First-principles data

## HCOOH on fluorinated TiO2(101) (anatase) carrying 5.2 terminal F and 5.2 bridging F per square nanometre, 0.86 intact molecules per nm²
HSE06-D3//r2SCAN+rVV10 results
remark: not checked against measurements
adsorption energy (negative if bound): -0.40 eV

## NiCp2 adsorbed on Si(111), with one H on each top Si atom, 0.87 intact molecules per nm²
RPBE-D3//r2SCAN+rVV10 results
remark: not checked against measurements
adsorption energy (negative if bound): -0.39 eV

## NiCl2_ad on the NiAl(110) facet terminated by both Al and Ni and already bearing Cl adatoms at an areal density of 7.5 nm⁻², 0.94 nm² of surface per periodic cell
rev-vdW-DF2 results
remark: this method missed its lab check on clean surfaces; an adsorbed state may be short-lived
adsorption energy (negative if bound): -2.27 eV
change in adsorption energy from the clean surface (positive if weaker): 0.83 eV

## ClF3 on the bare In0.5Ga0.5As(110) surface, 0.69 intact molecules per nm²
r2SCAN+rVV10 results
remark: this method missed its lab check; partly dissociated, with a bond stretched by over 18%; the alloy is an ordered stand-in; at best metastable, as a reacted form is lower in r2SCAN+rVV10
adsorption energy (negative if bound): -1.55 eV

## adsorption structure of Co(CO)3(NO) on bare, non-hydroxylated m-HfO2(-111), 0.76 intact molecules per nm²
HSE06-D3//r2SCAN+rVV10 results
remark: not checked against measurements
adsorption energy (negative if bound): -1.58 eV

## SiMe3(NHSiMe3) adsorbed on fluorinated rutile SnO2(110), with 4.7 terminal F and 4.7 bridging F per nm², 0.78 intact molecules per nm²
rev-vdW-DF2//r2SCAN+rVV10 results
remark: not checked against measurements; the gap nearly closes, so it's sensitive to the cell and method; depends on the slab's thickness
adsorption energy (negative if bound): -1.17 eV

## adsorbed F atom on the Si-terminated TaSi2(10-12) surface precovered with 2.6 SiCl/nm², 1.53 nm² of surface per periodic cell
rev-vdW-DF2 results
remark: this method missed its lab check on clean surfaces
adsorption energy (negative if bound): -5.14 eV
change in adsorption energy from the clean surface (positive if weaker): -0.04 eV

## CoCp(CO)2 adsorbed on a free monolayer of WSe2, 0.66 intact molecules per nm²
RPBE-D3//r2SCAN+rVV10 results
remark: not checked against measurements
adsorption energy (negative if bound): -0.59 eV

## tBuOH adsorbed on bare monoclinic ZrO2(-111), coverage 0.75 per nm², intact
RPBE-D3//r2SCAN+rVV10 results
remark: at best metastable, as a reacted form is lower in r2SCAN+rVV10
adsorption energy (negative if bound): -1.28 eV

## Si2Cl6 on Ni/Si-terminated NiSi(111) with 1.7 preadsorbed CH2CHCH2 per nm², 1.16 nm² of surface per periodic cell
r2SCAN+rVV10//rev-vdW-DF2 results
remark: the same calculation in rev-vdW-DF2 missed its lab check on clean surfaces
adsorption energy (negative if bound): -0.66 eV
change in adsorption energy from the clean surface (positive if weaker): -0.09 eV

## MoCp2Cl2 adsorbed on Mo(110) precovered with 6.8 Cl per nm², 1.75 nm² of surface per periodic cell
RPBE//rev-vdW-DF2 results
remark: the same calculation in rev-vdW-DF2 missed its lab check on clean surfaces; an adsorbed state may be short-lived
adsorption energy (negative if bound): 0.67 eV

## CH3OH on the dmpd-covered Ru(10-15) surface (1.2 dmpd nm⁻²), 1.69 nm² cell, dmpd: 2,4-dimethylpentadienyl
r2SCAN+rVV10//rev-vdW-DF2 results
remark: the same calculation in rev-vdW-DF2 missed its lab check on clean surfaces
adsorption energy (negative if bound): -1.11 eV